{"compound": "CoGeTe", "space_group": "Pbca", "system": "(001) surface, 16.5 Å film", "method": "WC", "remark": "doubtful: it includes the strain energy of another functional's geometry", "γ_surf [J m-2]": 1.06}